Si-I, Al_{Si}–Pt_{Si} center, net spin 0 μB at charge +1 and 1 μB at charge 0 by hybrid DFT (HSE06) => total mass-weighted distortion ΔQ (+1/0) 2.71 amu^½ Å, max. atomic displacement, +1/0 0.15 angstrom
MoBr4 adsorbate on Si-terminated Mo3Si(110) bearing 7.4 Br atoms nm⁻², 1.35 nm² cell by r2SCAN+rVV10//rev-vdW-DF2 (remark: the same calculation in rev-vdW-DF2 missed its lab check on clean surfaces; it may split as it lands; it binds differently on the clean surface) => adsorption energy penalty vs. the clean surface (positive = weaker binding) 2.82 eV
lithium-doped HfO2, monoclinic P21/c polymorph, 6.25% cation-site substitution, 4.69% of O sites vacant as compensation, stress-free, one quasi-random Hf30Li2O61 cell by DFT (r2SCAN) (remark: not checked against measurements) => shortest edge length of the pseudo-cubic unit cell 5.123 angstrom, median of the three pseudocubic lattice parameters 5.150 angstrom, longest pseudocubic axis 5.298 angstrom
Si dangling bond back-bonded to three Si atoms near the Al2O3/Si(001) interface, 0.5 Å into the Si from interface 2, the lower (001) face of Si against Al2O3, total charge 0, reaction: among the atoms of Si-Cl + H2O, a step that breaks Si-Cl, Al-O and O-H and forms Si-O, Al-Cl and O-H by DFT (r2SCAN) (remark: one path at one site in one model; not checked against measurements) => ΔE_IS relative to a lone neutral passivated DB and H2O gas 0.14 eV
α-cristobalite SiO2(101) with a single-silanol density of 4.9 nm⁻², band of the torsion of OH bonded to Si (one mode per cell) at the reacting site after the step O-H* + SiPh(OMe)3 → O-SiPh(OMe)2* + MeOH, 1.6 nm² cell by rev-vdW-DF2 (remark: such values missed their lab check in r2SCAN+rVV10; the product may have lower forms) => band position (harmonic approximation) 824 cm-1
monoclinic HfO2 (P2_1/c, no. 14), Si_{Hf}–Si_{Hf} center, net spin 1 μB at charge -1 and 0 μB at charge -2 by DFT (r2SCAN) (remark: one charge is never the lowest (negative U); the host also self-traps holes; such barriers missed their lab check, and real ones can be far lower) => height of the crossing point above the initial-state minimum in the configuration coordinate diagram, hole capture at q = -2 1.78 eV, ΔE_b for h⁺ capture (Marcus), initial charge state -2 2.01 eV
BAs:Ge (F-43m, [Ge] = 1.1×10²¹ cm⁻³, 3.12% of the B sublattice), periodic array of neutral dopants, at the undoped r2SCAN lattice, no spin-orbit coupling by HSE06 on r2SCAN geometries (remark: not checked against measurements) => E_F − E_CBM 0.284 eV
the gas-phase protolysis AlH(CH3)2 + CH3CH(CH3)OH → AlH(CH3CH(CH3)O)(CH3) + CH4 by PW6B95-D3(BJ)//ωB97X-D3(BJ) (remark: the same calculation in ωB97M-V missed its lab check on activation energies) => 298 K activation enthalpy for the singlet channel measured from the separated-reactant asymptote -24.0 kJ/mol
β-Si3N4(0001) with 6.0 NH2 and 6.0 NH per nm², band of the rock of NH2 bonded to Si (the higher in wavenumber of 2 such; one mode per cell) at the reacting site after the step Ru(dmbd)(CO)3 → Ru(dmbd)(CO)2* + CO (dmbd = 2,3-dimethylbutadiene), 1.5 nm² cell by r2SCAN+rVV10 (remark: not checked against measurements; the product may have lower forms; less sure, as it couples to atoms that were held) => IR intensity per cell from the dynamic dipole normal to the surface 1.8 km/mol
bond scission of adsorbed SiF2 that gives SiF* and F* on iridium (100) by RPBE//rev-vdW-DF2 => E_TS − E_IS, with the adsorbed reactant as initial state 0.96 eV, apparent activation barrier, referenced to the gas-phase reactant -1.90 eV
Hf0.5Zr0.5O2:(Y,P) in the polar Pca2₁ phase, on 6.25% and 6.25% of cation sites respectively, stress-free, one quasi-random Hf14Zr14Y2P2O64 cell, single domain, axis 1 the long one and 3 along the polarization as counted from fluorite by r2SCAN+rVV10 (remark: functionals disagree widely) => piezoelectric tensor component e33 at fixed internal coordinates 0.51 C/m², e33 − e33^(0), with e33^(0) the clamped-ion term -1.30 C/m²
a parallel bilayer of WS2 sliding from AbA BcB to AbA CaC stacking, under a vertical pressure of 1 GPa, sites lettered from the bottom, anions in capitals by optB86b-vdW (remark: not checked against measurements; this method probably binds layers somewhat too strongly) => barrier to relative in-plane translation of the layers 20.45 meV per unit cell, E_barrier/A for interlayer sliding 2.352 meV Å⁻²